We ran optB88-vdW//rev-vdW-DF2 on the reaction Hf(NH3)Br4* → Hf(NH2)Br4* + H* on Hf/N-terminated HfN(100) (remark: the same calculation in rev-vdW-DF2 missed its lab check; a much lower path may exist) and found that its barrier height from the adsorbed reactant to the transition state is 1.74 eV.
When brittle cleavage along a (100) sheet of As solutes occupying Mo lattice sites in molybdenum (No. 229) (arsenic sheet concentration 2.52/nm², equivalent to 1 in every 4 primitive planar cells, neutral supercell, split at an interlayer distance of 1.58 Å) is calculated with PBEsol on rescaled r2SCAN geometries (remark: the same calculation in r2SCAN missed its lab check; may be of another magnetic state), the segregation energy per As atom from the bulk to the relaxed fracture surface (negative for an embrittler) is -2.35 eV and the change in relaxed work of separation ΔW_sep/W_sep,0 relative to the pure crystal is -13.6 %.